Simulation summary

With PBEsol on HSE06 geometries, we obtain for an Au–N defect pair (Au_Si–N_Si) in Si-I (charge -1, spin 1/2, about Cs symmetry, nucleus: Si with 3 Si at 2.31 to 2.34 Å and 1 Au at 2.36 Å, 2.36 Å from the atom with the most spin) a net spin on the atom (in its Voronoi cell) of 0.017 electrons.